compound	system	theory	remark	shift in the gas-referenced energy maximum of the proposed path relative to the clean surface [eV]
reaction Ir(C2H4)2(Cp)* → Ir(C2H4)(Cp)* + C2H4* on Ir(111) precovered with 1.2 (Cp) per nm²	in-plane cell area 1.61 nm²	rev-vdW-DF2	this method missed its lab check on clean surfaces' barriers; no saddle was found on the path; it binds differently on the clean surface; the clean surface's value is doubtful	0.56